## hexagonal Sn2CGe (space group P63mc, #186)
r2SCAN meta-GGA results
computed band gap: 0.00 eV

## PbZnZr2O6 (space group P4/mmm)
DFT (PBEsol) results
remark: without LO-TO splitting
top zone-centre optical mode: 841 cm⁻¹

## rhombohedral Pb2HfTiO6 (space group R3m, #160)
HSEsol results
computed band gap: 3.99 eV

## monoclinic GeSi3C4 (space group Cm, #8)
HSE06@PBE results
computed band gap: 3.21 eV

## trigonal RhCo2 (space group P-3m1, #164)
DFT (PBEsol) results
lowest zone-center optical phonon frequency (negative if imaginary): 111.8 cm⁻¹

## monoclinic BiSbSeTe2 (space group P21/m, #11), +1.6% biaxial strain in the (010) plane
SevenNet-0+D3(BJ) (machine-learned potential) results
remark: without LO-TO splitting
top zone-centre optical mode: 167 cm⁻¹

## trigonal GaAlAs2 (space group P3m1, #156)
DFT (PBEsol) results
orientationally averaged effective hole mass (harmonic average): 0.166 m_0

## B2 ZrPd (space group Pm-3m, #221)
DFT (PBE) results
volume per atom: 18.8 Å3/atom

## orthorhombic TaGaB4 (space group Pmmm, #47)
DFT (PBE) results
lowest zone-center optical phonon frequency (negative if imaginary): 28.88 cm⁻¹

## orthorhombic In3Al3AsSb5 (space group Pmm2, #25)
DFT (PBEsol) results
me*: 0.04 m_0

## PbHgSeTe (space group P3m1)
HSE06@PBE results
remark: doubtful: the step to a band edge, which was taken from another method's bands, may not hold here
computed band gap: 0.19 eV

## rhombohedral ZrTi2Cr2N5 (space group R3m, #160), +3% uniaxial strain along [0001]
DFT (PBE) results
remark: doubtful
density of states within about 0.2 eV of the Fermi energy: 0.352 states/eV per atom
maximum local spin moment: 2.408 μB
E(ε) − E(0): 7.952 meV per atom

## hexagonal Mn4AsP3 (space group P-6m2, #187)
MACE-MPA-0 (machine-learned potential) results
remark: doubtful: it relaxed to a cell whose proportions differ from the given one's by over 8%; without LO-TO splitting
top zone-centre optical mode: 310 cm⁻¹

## triclinic CuWO4 (space group P-1, #2), +3% biaxial strain in the (010) plane
DFT (PBE) results
remark: doubtful
total magnetic moment per atom: 0.17 Bohr magnetons per atom

## orthorhombic PtNiGe2 (space group Pmc21, #26), +1.2% uniaxial strain along [010]
DFT (PBEsol) results
lattice parameter along the a axis: 3.543 Å
b lattice parameter: 6.045 Å
cell parameter along the c axis: 5.494 Å
ρ: 11.26 g/cm^3
average nearest-neighbor distance: 2.398 Å
min. Ge–1NN distance: 2.381 Å

## Sm2MnRhO6 (space group P21/c)
PBE+U results
volume per atom: 12.1 Å3/atom